Fr3LuS6Y2 [C2/m] / vdW-DF-cx (remark: doubtful: it includes the strain energy of another functional's geometry) / ΔH_mix relative to FrLuS2 (R-3m) and FrYS2 (R-3m) 0.657 meV atom⁻¹